Crystal, Symmetry, System, Functional, Remark, Result
TiAl3, I4/mmm, "Cd substituting for Ti (site 2 of 2), 12.5% Cd", HSE06, -, density of states within about 0.4 eV of the Fermi level 0.260 states/eV per atom
In₃Sn, "P4/mmm, no. 123", "neutral boron interstitial, 32-atom cell", HSE06, -, density of states within about 0.4 eV of the Fermi level 0.414 states/eV per atom
Ti₄AuC₂As, "P6̄m2, no. 187", "neutral carbon-site vacancy, 32-atom cell", r²SCAN, -, density of states within about 0.4 eV of the Fermi level 0.639 states/eV per atom
VCl₂I, "Amm2, no. 38", "neutral interstitial iodine, 32-atom cell", rVV10, -, density of states within about 0.4 eV of the Fermi level 0.590 states/eV per atom; spin polarisation near the Fermi level 79.39 %; net spin moment of the cell 13 μB; largest spin moment on one atom 1.855 μB
Ta2V3Sn, P63/mmc, -, LDA, -, density of states within about 0.4 eV of the Fermi level 1.138 states/eV per atom
SrCa2Ag9, C2/m, "neutral Ca-on-Ag antisite (site 1 of 3), 36-atom cell", r²SCAN, -, density of states within about 0.4 eV of the Fermi level 0.424 states/eV per atom
Ba₃Hf₃As₅P, "Cm, no. 8", -, HISS, -, density of states within about 0.4 eV of the Fermi level 0.076 states/eV per atom; energy of mixing from BaHfAs2 and BaHfP2 in the R-3m structure 1.694 meV/atom
Mn₂CoGe, "F4̄3m, no. 216", "silicon replacing germanium, 1 in 8", BEEF-vdW, "doubtful: the run may have ended in a false, metastable or unconverged electronic or spin state", density of states within about 0.4 eV of the Fermi level 1.323 states/eV per atom; spin polarisation near the Fermi level -23.86 %; net spin moment of the cell 51.46 μB; largest spin moment on one atom 2.858 μB
W3ReSe8, Pmm2, "Nb substituting for W (site 3 of 3), 1 in 6", rev-vdW-DF2, -, density of states within about 0.4 eV of the Fermi level 0.327 states/eV per atom
LiTl₂TiCl₆, "R3̄, no. 148", "neutral lithium-site vacancy, 40-atom cell", r²SCAN, doubtful, density of states within about 0.4 eV of the Fermi level 0.192 states/eV per atom
PdNiIn₂, "Fm3̄m, no. 225", "neutral nickel-on-palladium antisite defect, 32-atom cell", LDA, -, density of states within about 0.4 eV of the Fermi level 0.464 states/eV per atom
LaRuSn₃, "I4mm, no. 107", "indium replacing tin (6-fold site), 1 in 15", rev-vdW-DF2, -, density of states within about 0.4 eV of the Fermi level 0.448 states/eV per atom